First-principles data

Te2SO7 [Pmn21], V(Te), at the defect's most favorable μ limit / r2SCAN+rVV10 with HSE06 band edges (remark: further charges may be stable; The perfect crystal gains by a distortion that a defect or a carrier set off in another calculation, so it is probably unstable at 0 K, and these numbers are for the undistorted form) / E_f(q = 0, E_F = E_VBM) 4.48 eV / E_f(q = -1, E_F = E_VBM) 6.39 eV / E_f(q = -2, E_F = E_VBM) 7.34 eV / E_f(q = -3, E_F = E_VBM) 8.31 eV / E_f(q = -4, E_F = E_VBM) 10.08 eV
Bi2In4S9 [P21/m], (001) surface, ending in Bi over S (out of InS2), S, InS (out of InS2) and In / r2SCAN+rVV10 / outward shift δz of outer Bi atoms with respect to mid-slab 0.35 Å
MgAu2F8 [P21/c], O(F), 4e site (0.07, 0.1, 0.19) / r2SCAN with HSE06 band edges / unpaired-electron count n_unp at a net charge of +1 0.00 / unpaired-electron count n_unp at a net charge of 0 1 / unpaired-electron count n_unp at a net charge of -1 0.00
alpha-Mg3Bi2, O(Bi) / DFT-HSE06 / E(+/0) - E_VBM 0.24 eV / E_CBM - E(+/0) 0.00 eV
Ge2SiS4 [P21/c], (100) surface, ending in Ge over S, from the bulk band edges / r2SCAN+rVV10 / CBM depth below vacuum 3.30 eV
YCoSi2 [Cmcm], (010) surface plane, Si-terminated, with Y beneath / DFT-r2SCAN / electron work function 4.77 eV
Y4Ag3Au [P4/mmm], (001) surface plane, Y-terminated, with Au beneath / DFT-r2SCAN / electron work function 3.41 eV
BaMo3O10 [P21/c], Ba(i) / r2SCAN with HSE06 band edges (remark: further charges may be stable) / E(2+/+) - E_VBM 2.75 eV / E_CBM - E(2+/+) 1.02 eV